4H-SiC, Mg dopant on a Si site adjacent to a vanadium dopant on a Si site, 4H polytype, charge -1, on the Si site with 4 C at 1.88 to 1.89 Å and the Si site with 4 C at 1.89 to 1.90 Å, atom: V with 4 C at 1.82 to 1.96 Å, part of the defect by r2SCAN ΔSCF (remark: such values missed their lab check, which had only other elements; less sure, as charge may have moved towards the hole) -> core-level V 2p binding-energy shift relative to vanadium (V, not a vacancy) on Si's site at charge +1 -1.12 eV, ΔEFS of the V 2p core-level binding-energy shift relative to vanadium (V) on Si's site, q = +1 0.05 eV